Crystal, Case, Method, Result
first intermediate in the aqueous cleavage of the Si-N bond of Si(NHSiH3)3-NH2 (a cluster model of silicon nitride) by HF with HCl, "3 further explicit waters, etchant at 1 mol/L, its parts already together, associative path; at this point: adduct", B3LYP-D4/C-PCM, "r(Si–N_leaving) 1.991 Å; new Si–F bond length 1.741 Å; ∠(new bond, bond to LG) 179 deg"
third intermediate in the aqueous cleavage of the Si-N bond of SiF3-N(SiH3)2 (a cluster model of silicon nitride) by HO2⁻ (keeping its O-O bond), "3 further explicit waters, etchant at 1 mol/L, associative path; at this point: adduct", B3LYP-D4/C-PCM, r(Si–N_leaving) 2.046 Å
first intermediate in the aqueous cleavage of the Si-N bond of Si(NH2)2F-NHSiH3 (a cluster model of silicon nitride) by H2O2 (keeping its O-O bond), "3 further explicit waters, etchant at 1 mol/L, associative path; at this point: adduct", B3LYP-D4/C-PCM, "r(Si–N_leaving) 1.730 Å; new Si–O bond length 1.953 Å; ∠(new bond, bond to LG) 88 deg"
second transition state (TS2) for breaking the Si-N bond of the Si3N4 model cluster Si(NH2)(OH)2-NH2 with H3PO4 in water, "3 further explicit waters, etchant at 1 mol/L, associative path; at this point: 2 H transfers", B3LYP-D4/C-PCM, r(Si–N_leaving) 1.968 Å; unsigned wavenumber of the imaginary mode 1005 cm^-1